First-principles data

Compound  Space group  Case  Functional  Result
In3Cd8MgAg4Se15I  Pm  -  HSEsol  net magnetic moment 0.00 μB per atom
HgMgO2  R-3m  -  HSEsol  formation energy -1.59 eV per atom
BiAlAsO6B  P1  -  DD-r2SCANH with spin-orbit coupling  excess of the least direct gap over the band gap by DD-r2SCANH 0.10 eV
YFeB2  Pnma  (112) surface  DFT (r2SCAN)  surface energy 1.94 J/m²
KNaMgSnSe4  C2/c  -  r2SCAN+rVV10  formation energy -1.08 eV per atom
VNiAgO4  P4122  -  DFT (r2SCAN)  mean surface energy of the equilibrium shape 0.74 J/m²; flatness of the equilibrium shape 1; elongation of the equilibrium shape 1.11; formation energy of a 5 nm particle -1.572 eV per atom
Ni3Hf3Sb4  I-43d  -  hybrid DFT (HSE06)  computed band gap 0.77 eV
Sr9In2As6Te3  C2/m  -  r2SCAN+rVV10  formation energy -1.42 eV per atom
SnMg26As18  R-3m  -  r2SCAN+rVV10  formation energy -0.72 eV per atom
Zn8Cu16PbSi7Te16S16  P2  -  r2SCANh  net magnetic moment 0.00 μB per atom
Sr3BO3As  P63/mmc  -  DFT (r2SCAN)  net magnetic moment 0.00 μB per atom
SrNaAs  P-62m  -  DFT (r2SCAN)  density 3.80 g/cm³; energy above competing phases -74 meV/atom; cohesive energy 2.98 eV/atom
CuNa15Si16O16N16  P1  ISPIN = 1  DFT (r2SCAN)  density 3.02 g/cm³; cohesive energy 5.26 eV/atom
Ti48Si15I  P-6m2  ISPIN = 1  DFT (r2SCAN)  formation energy -0.42 eV per atom
TiCa4N4  P-1  -  hybrid DFT (HSE06)  computed least direct gap 2.62 eV
Li2VB4  R-3m  -  DFT (r2SCAN)  density 2.53 g/cm³; energy above competing phases -16 meV/atom; cohesive energy 5.15 eV/atom; states at Fermi level 0.19 per eV per atom
Al2TaS6  P-31m  (10-11) surface  r2SCAN+D4  surface energy 0.15 J/m²
ZnB2O4(211) surface  I-4  -  DFT (r2SCAN)  surface energy 1.32 J/m²
Sc4As3Se  Cmmm  -  DFT (r2SCAN)  shear modulus 63 GPa; Young's modulus 154 GPa
Rb5Na2Ag8V5O20  I-4  -  r2SCAN+rVV10  formation energy -1.81 eV per atom
Al2CaS4  Fddd  -  PBEsol, at the ground state's structure  estimated depth of Ce³⁺'s 5d level below the conduction band 1.47 eV
Ru6Bi4O19  P1  -  DFT (r2SCAN)  computed band gap 0.20 eV
Al2DyLaO6(02-21) surface  R32  -  DFT (r2SCAN)  surface energy 1.60 J/m²
AuNa2KO2(001) surface  Pnnm  -  DFT (r2SCAN)  surface energy 0.60 J/m²